DFT-PBEsol run on Ba4SbTe2I (No. 139) (remark: doubtful) finished: electron band mass = 0.30 m₀
MS1 run on ordered NiBr0.5Cl1.5 (No. 1), P1 site ordering, fraction of unlike pairs = 36% finished: electron band mass = 1.44 m₀
SG4 run on TlNO2 (P3121), +2.4% biaxial strain in the (0001) plane finished: electron band mass = 1.17 m₀
SCAN run on yttrium disilicate (Y2Si2O7) (No. 227), [110] axis strained uniaxially by +1% (remark: doubtful) finished: electron band mass = 1.36 m₀
DFT-PBEsol run on ordered In0.6Al0.4P (No. 160), biaxially strained by -1% in the (11-20) plane finished: electron band mass = 0.38 m₀
optB88-vdW run on bismuth selenide (Bi2Se3) (No. 11) finished: electron band mass = 0.17 m₀; vs experimental value: Bi2Se3 (R-3m): electron mass = 0.155 m_e
HSE12s run on C3H3N7S3 (No. 2) (remark: doubtful) finished: electron band mass = 1.38 m₀
r2SCAN+D3(BJ) run on AsOF (No. 9), biaxially strained by +1% in the (100) plane finished: electron band mass = 0.89 m₀
DFT (r2SCAN) run on Li2PbGeS3Se (No. 35), Cm site ordering, fraction of unlike pairs = 44% finished: electron band mass = 0.41 m₀
r2SCAN+SOC run on ZrFe2Ge (No. 225) (remark: doubtful) finished: electron band mass = 1.08 m₀
DFT-PBEsol run on K7In5Sb4O16 (No. 3) (remark: doubtful) finished: electron band mass = 1.38 m₀
hybrid DFT (HSE06) run on SnS2O8 (No. 12) finished: electron band mass = 0.74 m₀
DFT (r2SCAN) run on monoclinic ZrO2 (P21/c), -3% uniaxial strain along [001] finished: electron band mass = 1.55 m₀
rev-vdW-DF2 run on K2Li2HfS4 (No. 12), constrained to the K2Li2HfSe4 lattice (remark: doubtful) finished: electron band mass = 0.63 m₀
r2SCAN+D3(BJ) run on C5H3Cl2HgI2N (No. 15) finished: electron band mass = 1.28 m₀
BEEF-vdW run on ordered CuZn0.5Cd0.5GaS3 (No. 1), biaxially strained by +1.2% in the (001) plane finished: electron band mass = 0.13 m₀
hybrid DFT (HSE06) run on Cs3RhClF5 (No. 8), constrained to the Rb3RhClF5 lattice (remark: doubtful) finished: electron band mass = 2.96 m₀
WC run on HfZrPdS6 (No. 1), biaxially strained by +2% in the (010) plane (remark: doubtful) finished: electron band mass = 0.41 m₀
hybrid DFT (HSE06) run on LiLaO2 (No. 166) finished: electron band mass = 1.17 m₀
AM05 run on ordered CsMg0.5Cd0.5AgS2 (No. 21) finished: electron band mass = 0.38 m₀
DFT (r2SCAN) run on ordered HfRhSb0.75As0.25 (No. 215) (remark: doubtful) finished: electron band mass = 0.34 m₀
MS2 run on NaGaO2 (R-3m), on the lattice of AgGaO2 finished: electron band mass = 0.27 m₀
hybrid DFT (HSE06) run on Mg3Zn3S4Se2 (No. 156), +2% [1-100] uniaxial strain, lateral dimensions fixed finished: electron band mass = 0.21 m₀
DFT (r2SCAN) run on H4SnNI3 (R3) finished: electron band mass = 0.46 m₀